First-principles data

Co4BC in Fdd2 | DFT (r2SCAN) | mean bond length at the B site for 6-fold coordination: 1.950 Å